Computed values

Formula & Case & Functional & Remark & Initial-state O 1s core-level binding energy shift relative to the O average in the defect-free film [eV] & O 1s binding energy shift in the initial-state approximation, relative to the same atom without the defect [eV] \\
\hline
InGaZnO$_{4}$ (amorphous, low density, 5.53 g/cm³) & O atom (bonded to 2 In and 1 Ga; 3.24 Å from the defect) at interstitial H (charge +1; as a hydroxyl; nearest metals In at 2.5 Å, Zn at 2.6 Å, In at 2.6 Å, Zn at 2.7 Å and Ga at 2.9 Å) & r²SCAN & not checked against measurements; a learned potential made the glass; includes a lasting rearrangement of the glass; without the cell's charged background, about 0.2 eV higher per unit of positive charge; with the core hole its sign may differ & -0.05 & 0.02 \\